Compound & Symmetry & System & Method & Remark & Result \\
\hline
Ba$_{5}$Bi$_{2}$OSe & P4/mmm & - & LDA & - & median energy of the optical transitions 2.881 eV \\
AgCu$_{5}$P & P4/mmm & shear strain of +6.75% between the [110] and [001] directions & PET-OMat-S (machine-learned potential) & - & energy relative to the unstrained cell 6.080 meV/atom; shear stress 2.150 GPa \\
As$_{3}$Ga$_{2}$In$_{2}$Sb & Cm & - & GGA-PBEsol & - & volume 27.0 Å³/atom \\
NiAl3 & Pmmm & - & GGA-PBEsol & - & volume 13.9 Å³/atom \\
AsF$_{5}$N$_{2}$ & Immm & - & PET-MAD-S 1.6+D3(BJ) (machine-learned potential) & - & formation energy -1.66 eV/atom \\
Cu6Sn2BiSb & P-6m2 & - & WC & doubtful: the k-mesh, or the interpolation on it, may be too coarse & density of states within about 0.2 eV of the Fermi level 0.328 states/eV per atom \\
MnRhTe & F-43m & - & GGA-PBEsol & - & lowest optical phonon at the zone centre (negative if imaginary) 170.2 cm⁻¹ \\
AgAu$_{6}$Nb & C2/m & - & r²SCAN & - & lattice constant a 9.057 Å; lattice constant b 4.162 Å; lattice constant c 8.354 Å; density 16.44 g/cm³; mean distance to the nearest neighbour 2.864 Å; β of the conventional cell 117.5 ° \\
Ag$_{4}$AlGa$_{3}$Te$_{8}$ & C2 & - & GGA-PBEsol & - & electron effective mass 0.05 m_e \\
GaMgPt & P$\bar{6}$m2 & - & HSE & - & density of states within about 0.2 eV of the Fermi level 0.217 states/eV per atom; mean Fermi velocity 10.81 10⁵ m/s \\
F$_{6}$InPd & P$\bar{1}$ & - & OFR2 & - & density of states within about 0.4 eV of the Fermi level 0.400 states/eV per atom \\
Ti3In2 & R-3m & - & r²SCAN & - & formation energy -0.21 eV/atom \\